Compound; Theory; Remark; Result
amorphous Ge26Ga8Te66; r2SCAN with HSE06's shift; "a learned potential made the glass; this method failed a lab check: Tauc gap, between like materials"; calculated optical band gap (Tauc) 0.484 eV
glassy As31Sb29Se40 (at.%); r2SCAN with HSE06's shift; "a learned potential made the glass; this method failed a lab check: Tauc gap, between like materials"; calculated optical band gap (Tauc) 1.05 eV
glassy Hf0.72Lu0.28O1.471N0.26; r2SCAN with HSE06's shift; a learned potential made the glass; "calculated optical band gap (Tauc) 4.20 eV; index of refraction at 633 nm 2.173"
glassy (SiO2)0.969(P2O5)0.031; r2SCAN with HSE06's shift; a learned potential made the glass; "calculated optical band gap (Tauc) 7.62 eV; index of refraction at 633 nm 1.467"
glassy (SnO2)0.688(SiO2)0.271(Ga2O3)0.042; r2SCAN with HSE06's shift; a learned potential made the glass; "calculated optical band gap (Tauc) 2.83 eV; index of refraction at 633 nm 1.908"
glassy (HfO2)0.876(Sc2O3)0.124; r2SCAN with HSE06's shift; a learned potential made the glass; "calculated optical band gap (Tauc) 5.50 eV; index of refraction at 633 nm 2.095"
glassy (SiO2)0.74(ZnO)0.26; r2SCAN with HSE06's shift; a learned potential made the glass; "calculated optical band gap (Tauc) 5.10 eV; index of refraction at 633 nm 1.540"
glassy Al0.51Si0.49O1.163N0.388; r2SCAN with HSE06's shift; a learned potential made the glass; "calculated optical band gap (Tauc) 5.54 eV; index of refraction at 633 nm 1.707"